Simulation summary

| Crystal | Symmetry | System | Functional | Remark | Energy relative to the unstrained cell [meV/atom] |
|---|---|---|---|---|---|
| TiAgB | Cmcm | -2.4% biaxial strain in the (100) plane | DFT-PBEsol | doubtful | 12.30 |